(001) rock-salt indium phosphide surface [Fm-3m], d_slab = 16.4 Å / RPBE / work function: 4.55 eV; vs expt.: InP (F-43m): work function = 4.8 eV
L10 FePd [P4/mmm], (110) surface, 9.6 Å film / AM05 / magnetization M: 1.72 μB per atom
InGaSe2, Cd substituting for In in a sheet, 1 in 9 / SevenNet-0 (machine-learned potential) / substitution energy E_sub: 0.57 eV
Al3NPAs [P3m1], (11-20) surface, 3.7 Å film / WC / valence band maximum below the vacuum level: 5.40 eV